| crystal | symmetry | system | functional | remark | result |
|---|---|---|---|---|---|
| the reaction H2* + Cl* → HCl* + H* on Ni/Si-terminated NiSi(111) | - | - | RPBE//rev-vdW-DF2 | - | E_TS − E_IS, with the reactants adsorbed separately as the initial state 1.31 eV |
| β-Ga₂O₃ | C2/m | As substituting for Ga, charge-neutral, on the Ga(oct) sublattice | DFT (r2SCAN) | - | d(As–O) for the 5th–6th nearest O atoms 2.38 Å; bond-stretching force constant k between As and its 5th through 6th closest O atoms 0.2 eV/Å² |
| RuO₄ | P4̄3n | - | rev-vdW-DF2 | - | volume 16 Å³ per atom |
| methylated amorphous SiO2 (a model of SiOCH), with 2.8 Si-CH3 and 1.4 OH per nm² | - | reaction RuCpEt(CO)2 → Ru(C5H5)Et(CO)* + CO (RuCpEt(CO)2 = dicarbonyl(cyclopentadienyl)(ethyl)ruthenium) at a full inhibitor layer of (dimethylamino)trimethylsilane (bound by SiMe3(NMe2) + H* → SiC3H9* + C2H7N; 0.7 per nm²), 1.45 nm² cell, gas at 10 Pa | transition-state theory on HSE06-D3(BJ)//r²SCAN+rVV10 | not checked against measurements; an unconfirmed saddle; one patch of a glass that a learned potential made; the separated products may be too high; the slab may have a lower form; with estimated vibrations | log10 of the net rate per site in s⁻¹ at 150 °C, ignoring competing reactions -21.6; log10 of the net rate per site in s⁻¹ at 250 °C, ignoring competing reactions -17.8; log10 of the net rate per site in s⁻¹ at 350 °C, ignoring competing reactions -15.2 |